At the r2SCAN meta-GGA level, Nb5Re4Ir9Pd2 in P4/mmm shows a magnetization M of 0.00 μB/atom.
At the r2SCAN meta-GGA level, BeH(NH2) in I212121 shows a ΔH$_{f}$ of -0.47 eV per atom.
At the r²SCAN+rVV10 level, TiF4 in I41/amd (no spin) shows a mean atomic volume of 10.2 A^3/atom.
According to DFT (PBE), orthorhombic Ca$_{2}$Sn has a ΔH$_{f}$ of -0.66 eV per atom.